DFT results

N₂H₄* → NH₂NH* + H* on Rh(111) precovered with 3.0 CH₂CHCH₂/nm², lateral cell area: 1.01 nm² / RPBE//rev-vdW-DF2 (remark: any barrier to entering the layer is left out) / E_TS − E(gas-phase reactant) 0.96 eV
β-silicon nitride in P6_3/m, #176, niobium on the silicon site (Nb_{Si}), +1 charge state, 1 × 10²⁰ defects per cm³, excluding scattering by free carriers, isotropic average / PBEsol (partly with r2SCAN force constants) + T-matrix and Boltzmann transport (remark: the same calculation in r2SCAN missed its lab check on dopants that give free carriers; the defect's scattering is probably a little low; may not be converged in the phonon mesh; this method makes the pure crystal's conductivity far too high) / lattice thermal conductivity at room temperature with a boundary scattering length of 20 nm 16.4 W/m·K / lattice thermal conductivity at room temperature with a boundary scattering length of 100 nm 28.9 W/m·K / lattice thermal conductivity at room temperature with a boundary scattering length of 1000 nm 43.8 W/m·K
H-covered diamond(001)-2×1, reaction CH3(g) + H* → CH4(g) (abstraction by a radical) at a surface C atom, 1.01 nm² cell / ωB97M-V//r2SCAN+rVV10 (remark: not checked against measurements) / reactant adsorption energy (negative if bound) -0.13 eV / reaction energy with both reactants and products at infinite separation -0.04 eV / reaction energy from separated reactants to adsorbed products, before desorption -0.20 eV / product desorption energy 0.16 eV
Mn substituting for Al at the coincidence interface of RuAl(110) with Ti-terminated TiN(111), one solute atom per 1.64 nm², matched at 13:21 surface cells, rotated by 11.3°, TiN strained by 1.7% and -1.2% / GGA-PBEsol (remark: the same calculation in r2SCAN missed its lab check; an idealized interface, with no sites tried inside the TiN; the conductor would break within itself first) / Rice-Wang change in work of separation per solute atom, solute on the RuAl fracture surface (negative if embrittling) -0.07 eV